Simulation summary

According to r2SCAN+rVV10 with spin–orbit coupling, Cr_W–V_Se complex in free-standing monolayer 2H-WSe₂ (remark: such values missed their lab check) has an ε(1−/0) − Ev of 0.56 eV, an Ec − ε(1−/0) of 0.85 eV, a (0/-1) charge transition level relative to the vacuum level of -4.53 eV, an ε(2−/1−) − Ev of 2.05 eV, an Ec − ε(2−/1−) of -0.64 eV and a (-1/-2) charge transition level relative to the vacuum level of -3.04 eV.
According to G0W0@r2SCAN + r2SCAN relaxation energies, a lanthanum dopant on a silicon site (LaSi) in 4H-silicon carbide (Wyckoff 2a site, 4-fold coordinated by C, mean neighbour distance 1.88 Å) (remark: less sure for a partly filled d or f shell; the host's gap may be too narrow; not converged with the cell's size; not checked against measurements) has an ε(1−/0) − Ev of 1.29 eV.
According to r2SCAN+rVV10 with spin–orbit coupling, substitutional Zr on the Mo site with an adjacent H adatom in freestanding single-layer 2H-MoS₂ (remark: the same atoms are lower as another defect; such values missed their lab check) has an ε(0/1+) − Ev of -0.23 eV, an Ec − ε(0/1+) of 1.96 eV, a (+1/0) charge transition level relative to the vacuum level of -6.35 eV, an ε(1−/0) − Ev of 0.67 eV, an Ec − ε(1−/0) of 1.06 eV and a (0/-1) charge transition level relative to the vacuum level of -5.45 eV.
According to DFT (r2SCAN), a rhenium dopant on a hafnium site (ReHf) in monoclinic hafnium oxide (space group P2₁/c, #14) (overall spin moment 3 μB when the defect charge is 0, 2 μB when it is -1) (remark: this method missed its lab check) has an ε(1−/0) − Ev of 3.93 eV and an Ec − ε(1−/0) of 0.66 eV.
According to hybrid DFT (HSE06), the nitrogen-nitrogen pair (NO–NO) in rutile tin dioxide (space group P4₂/mnm, #136) (ground-state structure at each charge state q) (remark: not checked against measurements) has an ε(1−/0) − Ev of 2.41 eV, a pressure coefficient of the (0/-1) charge transition level with respect to the valence band edge of 1 meV/GPa and a pressure coefficient of the (0/-1) transition level relative to the conduction band, as depth below the CBM of 54 meV/GPa.
At the r2SCAN with HSE06 band edges level, a rhodium dopant on an aluminum site (RhAl) in α-alumina (space group R3̄c, #167) (remark: less sure for a partly filled d or f shell; the host's gap may be too narrow) shows an ε(0/1+) − Ev of 1.95 eV, an Ec − ε(0/1+) of 6.16 eV, an ε(1−/0) − Ev of 5.58 eV, an Ec − ε(1−/0) of 2.53 eV, an ε(2−/1−) − Ev of 6.33 eV and an Ec − ε(2−/1−) of 1.78 eV.
According to r2SCAN+rVV10 with spin–orbit coupling, C interstitial inside the layer of free-standing monolayer 2H-MoSe₂ (remark: such values missed their lab check) has an ε(1+/2+) − Ev of -0.61 eV, an Ec − ε(1+/2+) of 2.07 eV and a (+2/+1) charge transition level relative to the vacuum level of -6.09 eV.
At the DFT (r2SCAN) level, a substitutional iron atom (FeSi) in silicon-I (overall spin moment 4 μB when the defect charge is 0, 5 μB when it is -1) (remark: the spin is unsure; this method missed its lab check) shows an ε(1−/0) − Ev of 0.35 eV and an Ec − ε(1−/0) of 0.42 eV.